Computed values

optB88-vdW//r2SCAN+rVV10 predicts that the reaction Ru(PhEt)(Et-chd) → Ru(Et-chd)* + PhEt* (Ru(PhEt)(Et-chd) = (1-ethyl-1,4-cyclohexadiene)(ethylbenzene)ruthenium) at a full inhibitor layer of acetylacetone (enol) (bound by Hacac → C5H7O2* + ½ H2; 2.7 per nm²), less one molecule per cell, on bare Cu(111) (1.48 nm² cell) (remark: not checked against measurements; the inhibitors move aside, over an unknown barrier) has a reaction energy before product desorption, relative to the separated reactants of -1.18 eV.
r2SCAN+rVV10 gives the reaction Ru(cymene)(chd) → Ru(cymene)* + chd (with further changes of bonds; Ru(cymene)(chd) = (1,3-cyclohexadiene)(p-cymene)ruthenium) on O-terminated TiN(111) with 1 ML O on the sites of the next N layer and H on 1/3 of the O atoms (cell footprint 0.93 nm²) (remark: not checked against measurements; other bonds change too) a reaction energy before product desorption, relative to the separated reactants of 0.12 eV, a reaction energy between isolated reactants and isolated products of 0.75 eV and an energy of desorption of the volatile product of 0.63 eV.
ωB97M-V//r2SCAN+rVV10 gives the reaction Mo(cht)(CO)2* + H2 → Mo(cht)(CO)(H2)* + CO (with further changes of bonds) on amorphous HfO2 with 6.7 OH per nm², carrying the product of Mo(cht)(CO)3 → Mo(cht)(CO)2* + CO (1.19 nm² cell) (remark: not checked against measurements; one patch of a glass that a learned potential made; other bonds change too; the precursor's own reaction is doubtful; the reference surface relaxed to a lower form; the surface rearranged as it relaxed) a reaction energy between isolated reactants and isolated products of 1.01 eV and an energy of desorption of the volatile product of 0.08 eV.
HSE06-D3(BJ)//r2SCAN+rVV10 predicts that the reaction Si-H* + Hf(NEtMe)4 → Si-NEtMe* + HfH(NEtMe)3 (Hf(NEtMe)4 = tetrakis(ethylmethylamido)hafnium) on Si0.5Ge0.5(100)-(2×1), with one H on each dimer atom (1.22 nm² cell) (remark: not checked against measurements; one random arrangement of the alloy) has a reaction energy before product desorption, relative to the separated reactants of -0.72 eV, a reaction energy between isolated reactants and isolated products of 0.26 eV and an energy of desorption of the volatile product of 0.98 eV.
HSE06-D3(BJ)//r2SCAN+rVV10 predicts that the reaction Ru(PhEt)(Et-chd) → Ru(PhEt)* + Et-chd (Ru(PhEt)(Et-chd) = (1-ethyl-1,4-cyclohexadiene)(ethylbenzene)ruthenium) on amorphous MoO3 with 4.1 OH per nm² (a model of molybdenum's native oxide) (1.46 nm² cell) (remark: not checked against measurements; one patch of a glass that a learned potential made) has a reaction energy between isolated reactants and isolated products of -0.83 eV.
rev-vdW-DF2//r2SCAN+rVV10 gives the reaction Hf(NMe2)4 → C8H23HfN4* + H* (by C-H scission; Hf(NMe2)4 = tetrakis(dimethylamido)hafnium) at a full inhibitor layer of phenol (bound by phenol → C6H5O* + ½ H2; 2.7 per nm²), less one molecule per cell, on bare W(110) (1.48 nm² cell) (remark: not checked against measurements) a reaction energy before product desorption, relative to the separated reactants of -1.21 eV.
r2SCAN+rVV10 gives the reaction [C8H17O3P]H* + Hf(NMe2)4 → [C8H17O3P]Hf(NMe2)3* + HNMe2 (Hf(NMe2)4 = tetrakis(dimethylamido)hafnium) at a full inhibitor layer of octylphosphonic acid (bound by OctPO3H2 + OH* → PC8H18O3* + H2O; 4.1 per nm²), less one molecule per cell, on amorphous SiO2 with 4.1 OH per nm² (1.45 nm² cell) (remark: not checked against measurements; one patch of a glass that a learned potential made; the reference layer relaxed to a lower form; the slab has a lower form) a reaction energy before product desorption, relative to the separated reactants of -1.54 eV.
r2SCAN+rVV10 gives the reaction Ru(PhEt)(Et-chd) → Ru(PhEt)* + Et-chd (Ru(PhEt)(Et-chd) = (1-ethyl-1,4-cyclohexadiene)(ethylbenzene)ruthenium) on Si(100)-(2×1) with Cl-Si-Si-Cl surface dimers (one Cl per dimer atom) (cell footprint 1.18 nm²) (remark: not checked against measurements) a reaction energy before product desorption, relative to the separated reactants of 0.69 eV, a reaction energy between isolated reactants and isolated products of 1.20 eV and an energy of desorption of the volatile product of 0.51 eV.
r2SCAN+rVV10 predicts that the reaction [C9H21NO3Si]H* + Ru(EtCp)2 → [C9H21NO3Si]Ru(EtCp)* + EtCpH (Ru(EtCp)2 = bis(ethylcyclopentadienyl)ruthenium) at a full inhibitor layer of (3-aminopropyl)triethoxysilane (bound by APTES → SiC9H22NO3* + H*; 1.7 per nm²) on a-Si3N4 with an areal density of 4.3 per nm² for NH2 and 4.3 per nm² for NH (cell footprint 1.16 nm²) (remark: not checked against measurements; a spectator ligand has slipped on or left its metal; its edge-sharing tetrahedra may be unusually reactive; one patch of a glass that a learned potential made; the reference layer relaxed to a lower form; the slab has a lower form) has a reaction energy before product desorption, relative to the separated reactants of 2.55 eV.
RPBE//r2SCAN+rVV10 gives the reaction HfCp(NMe2)3 → Hf(NMe2)3* + C5H5* (HfCp(NMe2)3 = (cyclopentadienyl)tris(dimethylamido)hafnium) on (0001) face of ruthenium with atomic oxygen adsorbed in one of every four hcp hollows (2×2 periodicity) (cell footprint 1.01 nm²) (remark: not checked against measurements) a ΔE_rxn (separated reactants → adsorbed products, surface annealed) of 0.33 eV.